Relaxed structures from a DFT study of an ordered monolayer of the thiol C10H5F17S (R-SH → RS* + H*, R = 1H,1H,2H,2H-perfluorodecyl, H* on a surface anion) on bare rutile GeO2(110)

They can include metastable forms, forms that only their symmetry keeps from distorting, and reference structures, such as a clean host or a free molecule. Many lattices were held, and may come from another functional. Learned potentials proposed many of the starting structures, and made any amorphous part.

A slab (20 C, 34 F, 40 Ge, 10 H, 80 O and 2 S atoms), relaxed in rev-vdW-DF2 with the first 60 atoms held:
186
Lattice="3.3333 10.0826 0 -8.2938 1.6804 0 0 0 48" pbc="T T F"
O -4.149 0.84 1
O -1.823 2.521 1
O 0.502 4.201 1
O -5.466 7.562 1
O -3.141 9.242 1
Ge -2.986 1.681 2.066
Ge -0.66 3.361 2.066
Ge 1.665 5.041 2.066
Ge -4.303 8.402 2.066
Ge -1.978 10.083 2.066
O -6.456 1.584 2.163
O 0.484 1.776 2.162
O -4.131 3.264 2.163
O -1.805 4.945 2.163
O -5.484 5.137 2.162
O 0.52 6.625 2.163
O -3.159 6.818 2.162
O -0.833 8.498 2.162
O -5.448 9.986 2.163
O 1.492 10.179 2.162
Ge -0.002 0 2.459
Ge -5.97 3.361 2.459
Ge -3.645 5.041 2.459
Ge -1.319 6.722 2.459
Ge 1.006 8.402 2.459
O -4.149 0.84 3.44
O -1.824 2.52 3.44
O 0.502 4.2 3.44
O -5.466 7.561 3.44
O -3.141 9.242 3.44
O -0.002 0 4.256
O -5.971 3.361 4.256
O -3.645 5.041 4.256
O -1.32 6.722 4.256
O 1.006 8.402 4.256
Ge -4.149 0.84 5.282
Ge -1.824 2.52 5.282
Ge 0.502 4.201 5.282
Ge -5.467 7.561 5.282
Ge -3.141 9.242 5.282
O -2.272 0.692 5.391
O 0.053 2.372 5.391
O -3.701 2.668 5.39
O -1.375 4.349 5.39
O -5.915 5.733 5.391
O 0.95 6.029 5.39
O -3.59 7.413 5.391
O -1.264 9.094 5.391
O -5.018 9.39 5.39
O -2.693 11.07 5.39
Ge -7.133 2.52 5.512
Ge -4.808 4.201 5.512
Ge -2.482 5.881 5.512
Ge -0.157 7.562 5.512
Ge 2.168 9.242 5.512
O -0.002 -0.001 6.677
O -5.971 3.36 6.677
O -3.645 5.041 6.677
O -1.32 6.721 6.677
O 1.006 8.402 6.677
O -4.129 0.868 7.279
O -1.831 2.526 7.281
O 0.491 4.214 7.301
O -5.475 7.571 7.289
O -3.167 9.228 7.278
Ge -1.98 10.09 8.399
Ge -2.953 1.71 8.528
O 0.452 1.823 8.547
Ge -0.689 3.344 8.502
Ge -6.613 6.738 8.502
Ge -4.341 8.384 8.523
O -6.425 1.534 8.565
O -4.101 3.23 8.607
Ge -5.978 3.363 8.649
O -1.786 4.909 8.605
O -5.514 5.184 8.582
O 0.547 6.592 8.597
Ge -1.328 6.73 8.625
O -3.202 6.863 8.575
O -0.866 8.555 8.553
O -5.421 9.948 8.605
O 1.454 10.219 8.582
Ge -0.006 0.013 8.657
Ge -3.653 5.047 8.681
Ge 1.003 8.405 8.665
O 0.507 4.189 9.709
O -3.11 9.244 9.701
O -0.837 10.91 9.705
O -1.812 2.515 9.797
O -5.467 7.555 9.807
O 0.002 0.05 10.534
O -6.008 3.359 10.531
O -1.352 6.775 10.504
O -3.68 5.078 10.609
O 0.98 8.427 10.585
Ge -4.163 0.858 11.498
Ge 0.489 4.214 11.489
Ge -3.136 9.251 11.491
O -4.965 9.423 11.723
O -2.356 0.693 11.829
O -3.728 2.632 11.776
Ge -4.886 4.18 11.838
O -1.344 4.365 11.767
O -5.98 5.759 11.846
Ge -2.451 5.918 11.826
O 0.917 5.995 11.759
Ge -0.202 7.55 11.836
Ge 2.198 9.298 11.817
O -2.667 11.021 11.847
Ge -7.145 2.538 11.931
O 0.052 2.459 11.873
O -3.581 7.487 11.858
Ge -5.476 7.593 11.923
O -1.288 9.148 11.852
Ge -1.828 2.526 11.998
O -0.042 0.025 13.018
O -5.957 3.343 13.032
O -1.324 6.725 13.002
O 1.003 8.407 13.047
O -3.666 5.064 13.063
H -3.21 4.393 13.684
H 1.474 7.715 13.65
H -3.876 9.383 14.071
S -5.739 7.803 14.215
S -2.162 2.654 14.268
H -0.023 3.835 14.278
H -2.826 7.119 14.71
C -4.296 8.729 14.851
H -7.732 3.128 14.952
C -0.62 3.287 15.024
F -1.348 9.196 15.059
F -6.011 5.027 15.495
C -3.25 7.8 15.464
H -4.709 9.405 15.614
C 0.206 2.181 15.69
H -0.952 4.025 15.77
C -2.1 8.591 16.056
F -0.835 6.578 16.202
H -3.707 7.196 16.265
F 1.104 8.27 16.341
H -0.407 1.648 16.436
C -6.89 4.464 16.4
F -5.813 2.348 16.489
F -3.769 3.907 16.761
C -1.146 7.709 16.914
F -2.568 9.602 16.871
F 0.992 3.8 17.247
C -6.065 3.457 17.25
C 0.198 8.38 17.366
F -0.006 9.702 17.618
C -4.687 4.007 17.775
F -1.846 7.333 18.031
F -5.237 8.888 18.045
F -4.807 5.325 18.113
F -6.828 3.078 18.324
F -1.928 2.596 18.384
F 2.57 9.334 18.484
F 0.67 6.366 18.57
C 0.811 7.721 18.654
F -4.377 1.901 18.866
C 2.334 8.041 18.857
C -4.136 3.233 19.025
F -2.256 4.717 18.959
C -2.592 3.427 19.248
F -3.328 10.325 19.584
F 0.117 8.178 19.738
F 0.092 3.728 20.024
F -4.802 3.678 20.132
F -3.513 8.175 20.118
C -5.463 9.53 20.332
F -0.328 1.578 20.405
C -3.901 9.438 20.451
C -2.122 3.11 20.712
C -0.58 2.849 20.826
F -6.001 8.379 20.832
F 2.389 8.903 21.078
F -2.778 1.998 21.157
F -2.453 4.167 21.509
F -2.012 9.455 21.883
C -3.332 9.75 21.872
F -3.48 11.056 22.178
C 0.005 2.993 22.268
F -7.024 4.197 22.272
F 0.032 4.286 22.653
F -3.958 8.997 22.805
F -0.734 2.281 23.149

A slab (20 C, 34 F, 40 Ge, 10 H, 80 O and 2 S atoms), relaxed in rev-vdW-DF2 with the first 60 atoms held:
186
Lattice="-12.9447 -1.6804 0 1.3176 -6.7217 0 0 0 48" pbc="T T F"
O -2.831 -5.881 1
O -11.125 -4.201 1
O -0.506 -4.201 1
O -8.799 -2.521 1
O -6.474 -0.84 1
Ge -3.994 -6.722 2.066
Ge -1.668 -5.041 2.066
Ge -9.962 -3.361 2.066
Ge 0.657 -3.361 2.066
Ge -7.637 -1.68 2.066
O -7.464 -6.819 2.163
O -11.143 -6.626 2.162
O -0.524 -6.626 2.162
O -5.138 -5.138 2.163
O -8.818 -4.945 2.162
O -2.813 -3.458 2.163
O -6.492 -3.265 2.162
O -11.107 -1.777 2.163
O -0.488 -1.777 2.163
O -4.167 -1.585 2.162
Ge -9.303 -6.722 2.459
Ge -6.978 -5.041 2.459
Ge -4.652 -3.361 2.459
Ge -2.327 -1.681 2.459
Ge -0.002 0 2.459
O -2.831 -5.882 3.44
O -11.125 -4.202 3.44
O -0.506 -4.202 3.44
O -8.8 -2.521 3.44
O -6.474 -0.841 3.44
O -9.304 -6.722 4.256
O -6.978 -5.041 4.256
O -4.653 -3.361 4.256
O -2.328 -1.681 4.256
O -0.002 0 4.256
Ge -2.832 -5.882 5.282
Ge -11.126 -4.202 5.282
Ge -0.506 -4.202 5.282
Ge -8.8 -2.521 5.282
Ge -6.475 -0.841 5.282
O -7.034 -7.414 5.39
O -11.574 -6.03 5.391
O -0.955 -6.03 5.391
O -4.708 -5.734 5.39
O -9.249 -4.35 5.391
O -2.383 -4.053 5.39
O -6.923 -2.669 5.391
O -10.677 -2.373 5.39
O -0.058 -2.373 5.39
O -4.598 -0.989 5.391
Ge -10.467 -7.562 5.512
Ge -8.141 -5.882 5.512
Ge -5.816 -4.201 5.512
Ge -3.49 -2.521 5.512
Ge -1.165 -0.841 5.512
O -9.304 -6.722 6.677
O -6.978 -5.042 6.677
O -4.653 -3.361 6.677
O -2.328 -1.681 6.677
O -0.002 -0.001 6.677
O -2.805 -5.868 7.283
O -11.118 -4.217 7.304
O -0.502 -4.208 7.261
O -8.799 -2.523 7.296
O -6.492 -0.864 7.283
Ge -3.987 -6.724 8.404
Ge -1.623 -5.012 8.521
Ge -9.946 -3.353 8.509
Ge 0.627 -3.391 8.5
Ge -7.667 -1.707 8.528
O -7.423 -6.86 8.58
Ge -9.3 -6.734 8.63
O -11.171 -6.6 8.592
O -0.555 -6.59 8.602
O -5.106 -5.188 8.573
O -8.838 -4.906 8.6
O -2.783 -3.502 8.551
Ge -4.642 -3.362 8.645
O -6.519 -3.228 8.606
O -11.081 -1.832 8.583
O -0.454 -1.816 8.58
O -4.199 -1.535 8.574
Ge -6.975 -5.043 8.663
Ge -2.321 -1.692 8.659
Ge -0.006 -0.006 8.665
O -5.136 -7.539 9.708
O -2.851 -5.881 9.711
O -11.131 -4.22 9.712
O -0.508 -4.192 9.77
O -8.805 -2.514 9.814
O -9.282 -6.749 10.507
O -4.603 -3.374 10.533
O -2.335 -1.721 10.548
O -6.946 -5.06 10.597
O -0.001 -0.035 10.6
Ge -2.812 -5.888 11.497
Ge -11.122 -4.239 11.49
Ge -6.452 -0.842 11.498
Ge -10.419 -7.572 11.819
O -0.988 -6.053 11.812
O -11.557 -6.014 11.82
Ge -8.164 -5.908 11.822
O -9.29 -4.369 11.784
Ge -5.757 -4.158 11.828
O -6.895 -2.617 11.754
O -10.706 -2.454 11.776
Ge -1.192 -0.906 11.841
O -6.939 -7.398 11.871
O -4.672 -5.776 11.871
O -2.378 -4.146 11.912
Ge -8.808 -2.509 11.946
Ge -3.477 -2.536 11.934
O 0.016 -2.406 11.9
O -4.617 -0.937 11.855
Ge -0.499 -4.228 12.143
O -9.252 -6.79 12.98
O -4.676 -3.346 13.03
O -2.292 -1.717 13.037
O -6.957 -5.031 13.063
O -12.929 -1.692 13.077
H 0.898 -6.056 13.699
H -7.395 -4.377 13.704
S -8.822 -2.915 14.204
H -1.744 -6.286 14.259
H -6.813 -7.306 14.43
S -0.22 -4.394 14.396
H -3.197 -4.037 14.597
C -1.58 -5.48 14.992
H -9.209 -7.52 15.092
C -8.455 -1.372 15.124
C -2.897 -4.786 15.346
H -3.697 -5.546 15.375
C -8.429 -7.709 15.845
H -7.635 -1.596 15.823
H -1.15 -5.975 15.879
F -7.729 -5.427 16.039
F -10.353 -5.406 16.128
F -4.209 -2.192 16.422
H -10.078 -1.815 16.487
F -5.256 -4.137 16.618
C -8.319 -6.48 16.718
C -2.867 -4.138 16.714
F -1.842 -3.222 16.816
C -4.198 -3.399 17.079
C -9.732 -6.011 17.194
F -10.45 -7.13 17.529
F -2.64 -5.101 17.685
F -7.535 -6.721 17.828
F -11.324 -3.324 17.752
F -6.503 -2.119 18.099
F -8.878 -4.025 18.204
F -12.166 -5.308 18.295
C -9.783 -5.031 18.408
C -11.21 -4.387 18.609
C -4.41 -3.159 18.614
F -4.823 -0.818 18.746
C -5.434 -2.02 18.95
F -4.861 -4.323 19.168
F -3.214 -2.828 19.181
F -0.687 -1.566 19.18
F -9.438 -5.712 19.538
F -5.921 -6.84 19.962
F -12.317 -1.641 19.96
C -11.485 -3.882 20.065
C 0.206 -1.242 20.161
C -5.97 -2.085 20.428
F -10.386 -3.21 20.515
F -6.975 -3.006 20.478
F -1.078 -6.758 20.687
F -11.692 -4.972 20.858
C -5.199 -7.435 20.954
F -4.136 -6.636 21.269
F -4.957 -2.486 21.252
C -0.539 -1.312 21.534
F -1.209 -2.496 21.612
C -0.264 -6.886 21.761
F -8.675 -1.253 21.805
F 0.357 -5.709 21.982
C -6.121 -7.57 22.212
F -6.622 -5.225 22.195
F -12.563 -2.924 22.541
F -2.334 -0.465 22.841
C -6.296 -6.245 23.024
F -6.923 -1.786 23.061
F -5.165 -5.929 23.689
F -7.292 -6.412 23.921
